Calculations on W$_{2}$Ta$_{3}$C$_{5}$ (R-3m, #166) with PET-OMAD-S (machine-learned potential) (remark: without LO-TO splitting) yield a highest optical phonon frequency at Γ of 708 cm-1. With MACE-MPA-0 (machine-learned potential), we obtain for Rh$_{2}$GaAs (Pmc2$_{1}$, #26) (remark: without LO-TO splitting) a highest optical phonon frequency at Γ of 220 cm-1. Calculations on NpFe$_{2}$Si$_{2}$ (I4/mmm, #139) (+4.5% (001) biaxial strain, out-of-plane dimension fixed) with PBEsol (remark: without LO-TO splitting) yield a highest optical phonon frequency at Γ of 376 cm-1. With PBEsol, we obtain for PbP$_{2}$O$_{6}$ (P-31m, #162) (under 7.5 GPa) (remark: without LO-TO splitting) a highest optical phonon frequency at Γ of 882 cm-1. With PBEsol, we obtain for Li$_{4}$FeP$_{2}$ (Immm, #71) (remark: without LO-TO splitting) a highest optical phonon frequency at Γ of 455 cm-1. Calculations on antiperovskite Ba$_{3}$SnO (Pm-3m, #221) (-3% [001] uniaxial strain) with PBEsol (remark: without LO-TO splitting) yield a highest optical phonon frequency at Γ of 220 cm-1. With SevenNet-0 (machine-learned potential), we obtain for ordered Zr$_{0.8}$Ti$_{0.2}$Zn (P4/mmm, #123) (remark: without LO-TO splitting) a highest optical phonon frequency at Γ of 186 cm-1. Calculations on a two-dimensional crystal of CrTe$_{2}$ with r2SCAN (remark: without LO-TO splitting) yield a highest optical phonon frequency at Γ of 213 cm-1. Calculations on Hf$_{4}$Zn$_{2}$Ga$_{5}$ (P2/m, #10) with SevenNet-l3i5 (machine-learned potential) (remark: without LO-TO splitting) yield a highest optical phonon frequency at Γ of 244 cm-1. With MACE-MPA-0 (machine-learned potential), we obtain for FePd3B4 (Pmm2) (remark: without LO-TO splitting) a highest optical phonon frequency at Γ of 657 cm-1. With PET-OMat-S (machine-learned potential), we obtain for TiRu$_{6}$Ge$_{6}$ (P6/mmm, #191) (remark: without LO-TO splitting) a highest optical phonon frequency at Γ of 340 cm-1. With PBEsol, we obtain for TiPtSi$_{2}$ (Pmmm, #47) (remark: without LO-TO splitting) a highest optical phonon frequency at Γ of 367 cm-1. Calculations on CaAuAs (P-6m2, #187) with PBEsol (remark: without LO-TO splitting) yield a highest optical phonon frequency at Γ of 194 cm-1. Calculations on Ga$_{7}$P$_{6}$Sb (R3m, #160) with PET-OMat-S (machine-learned potential) (remark: without LO-TO splitting) yield a highest optical phonon frequency at Γ of 367 cm-1. Calculations on TiSnSe$_{2}$Te$_{2}$ (P2/m, #10) with LDA (remark: without LO-TO splitting) yield a highest optical phonon frequency at Γ of 267 cm-1. Calculations on Ti$_{3}$ZrO (Pm-3m, #221) with PBEsol (remark: without LO-TO splitting) yield a highest optical phonon frequency at Γ of 507 cm-1.